With r2SCAN+D3, we obtain for half-Heusler MnIrSn a spin magnetic moment of Mn of 3.88 μ_B.

Calculations on K2ReH9 [No. 189] with DFT (PBEsol) yield a formation energy of -0.32 eV/atom.